Compound; Symmetry; System; Theory; Remark; Result
beta-Ga2O3; C2/m; vacancy on the gallium sublattice paired with a titanium-for-gallium substitution (VGa–TiGa), charge +1, spin 1/2, on the Ga site with 4 O at a mean 1.84 Å and the Ga site with 4 O at a mean 1.84 Å, about C2 symmetry, nucleus: Ga with 6 O at 1.92 to 2.10 Å, 1.99 Å from the atom with the most spin, mean of 4 alike; r2SCAN on HSE06 geometries; "the ground state is unsure; may be spin-contaminated"; "quadrupole coupling eQVzz/h of ⁶⁹Ga 11.4 MHz; net spin on the atom (in its Voronoi cell) -0.007 electrons"
alpha-GaN; -; magnesium-for-gallium substitution paired with a lithium-for-gallium substitution (MgGa–LiGa), charge -1, spin 1, about Cs symmetry, nucleus: Ga with 4 N at 1.92 to 1.96 Å, 1.92 Å from the atom with the most spin, mean of 2 alike; HSE06 hybrid DFT; -; "quadrupole coupling eQVzz/h of ⁶⁹Ga 9.97 MHz; field-gradient asymmetry η 0.40; net spin on the atom (in its Voronoi cell) -0.005 electrons; net s spin on the atom (in its PAW sphere) -0.006 electrons; net p spin on the atom (in its PAW sphere) -0.012 electrons; net d spin on the atom (in its PAW sphere) 0.010 electrons"
4H-SiC; -; sulfur-for-carbon substitution paired with a gallium-for-silicon substitution (SC–GaSi), 4H polytype, charge 0, spin 1/2, on the hexagonal site of C and the hexagonal site of Si, about C1 symmetry, nucleus: Ga with 3 C at 1.94 to 1.95 Å and 1 S at 2.28 Å, part of the defect, 3.63 Å from the atom with the most spin; PBEsol on HSE06 geometries; "may not be the lowest state of this charge; the cell is far too small for this state; sensitive to the k-mesh"; "quadrupole coupling eQVzz/h of ⁶⁹Ga 66.8 MHz; net spin on the atom (in its Voronoi cell) 0.000 electrons"